Computed values

1. GeSi3O8 in P321, P321-type order, 12% pairs of dissimilar atoms: MACE-MPA-0 (machine-learned potential) energy relative to the ordered P3 structure -3.201 meV/atom